Calculated properties

Task: estimate the DFT (r2SCAN) result for H_i in a-In-W-O (In:W = 14:1) (remark: a learned potential made the glass; not checked against measurements; the RPA puts such levels lower in energy; single trapped electrons weren't searched, and may be lower in hybrids).
Answer: (+1/-1) transition level standard deviation over samples (most stable site per charge, only hydride configurations in the -1 state) 0.16 eV

Task: estimate the HSE06 (relaxed in HSE06) result for hydrogen interstitial (H_i) in a-In-Sn-Zn-O with In:Sn:Zn = 1:1:1 (remark: a learned potential made the glass; not checked against measurements; the RPA puts such levels lower in energy).
Answer: (+1/-1) transition level standard deviation over samples (most stable site per charge, only hydride configurations in the -1 state) 0.13 eV

Q: What does HISS give for H_i in a-Ga-Zn-O (Ga:Zn = 1:5) (remark: a learned potential made the glass; not checked against measurements; some of its traps are shallow in r2SCAN, and may ionise in a larger cell)?
A: The standard deviation across samples of the thermodynamic (+1/-1) transition level, each charge state at its most stable site is 0.17 eV.